DFT results

[derived from HSE06, and from the study of self-trapping (r²SCAN+rVV10, with the carrier's self-interaction removed), with any spin-orbit correction] ZnHf(BO3)2 (space group #148): calculated bandgap with any SOC correction, minus the depth of the hole polaron level = 4.96 eV
[DFT-r2SCAN] CaCu2In (space group P63/mmc): E_form = -0.21 eV atom⁻¹
[optB86b-vdW] Li2PbGeS4 (space group I-42m): crystal density = 4.22 g cm⁻³, decomposition energy ΔE_d (compound minus competing phases) = -17 meV atom⁻¹; vs experimental value: density = 4.244 g/cm³ (tetragonal, 173 K, calculated from X-ray cell)
[DFT-r2SCAN] YZr2N3 (space group P-3m1): volume = 12.8 Å³/atom
[DFT-r2SCAN] PdGe2 (space group Pnnm), (101) surface: γ_surf = 0.90 J m-2
[r²SCAN+U] Ni8CrRh15O32 (space group Cm): E_form = -1.07 eV atom⁻¹
[r²SCAN+rVV10] InSn2As (space group #122), (111) face: γ_surf = 0.62 J m-2
[DFT-r2SCAN] ZrNbSb (space group #62): modulus of rigidity = 68 GPa, elastic modulus = 176 GPa
[DFT-r2SCAN] Sn5Te6 (space group C2/m): crystal density = 6.22 g cm⁻³, decomposition energy ΔE_d (compound minus competing phases) = 11 meV atom⁻¹, cohesive energy (E_coh) = 2.95 eV atom⁻¹, Fermi-level density of states = 0.45 per eV per atom
[DFT-r2SCAN] chalcopyrite CuAlS2 (space group I-42d): ε_elec from r2SCAN = 6.00
[DFT-r2SCAN] Sr2FeIrO6 (space group #2), (211) face: work function φ = 5.02 eV
[DD-r²SCANH with spin-orbit coupling] AgMg2AlS4 (space group Pmn21): calculated band gap = 4.69 eV
[G0W0 from r²SCAN (with r²SCAN's spin-orbit coupling added)] KZnAs (space group #129): calculated E_g^dir (G0W0+SOC) = 0.98 eV, calculated E_g,dir − E_g (G0W0+SOC) = 0.07 eV
[DFT-r2SCAN] NiPdGe (space group #62), (001) face, spin polarization neglected: γ_surf = 1.58 J m-2
[DFT-r2SCAN] Ba4Te3 (space group #220), (211) face: adsorption energy E_ads of H at the r2SCAN level = -0.989 eV, CO adsorption energy (r2SCAN) = -2.09 eV, r²SCAN adsorption energy difference ΔE_H − ΔE_CO = 1.10 eV
[r²SCAN+rVV10] sulvanite-type Cu3VTe4 (space group P-43m), (211) surface (remark: may be polar): γ_surf = 0.72 J m-2
[r²SCAN+U] MgCr2O4 (space group Cmcm): net spin moment = 0.00 μB per atom
[DFT-r2SCAN] BaMn3O6 (space group #14): maximum local magnetic moment = 3.17 μB, saturation magnetic polarisation J_s = 0.00 T, E(lowest non-FM order) − E(FM) = -63 meV per magnetic atom
[r²SCAN+rVV10] La3Si2O (space group #65), (101) face: work function φ = 2.78 eV
[r²SCAN+rVV10] LaBi3O4Br4 (space group C2/m): crystal density = 7.53 g cm⁻³, decomposition energy ΔE_d (compound minus competing phases) = -2 meV atom⁻¹, cohesive energy (E_coh) = 4.24 eV atom⁻¹
[DFT-r2SCAN] LuPdGa (space group #62): net spin moment = 0.00 μB per atom
[DFT-r2SCAN] PbDy4Te3 (space group Cmmm): volume = 29.5 Å³/atom
[r²SCAN+U] NaMnGe2O6 (space group C2/c), (100) surface: γ_surf = 0.92 J m-2
[DFT-r2SCAN] YAg2 (space group #139), (110) face: work function φ = 3.65 eV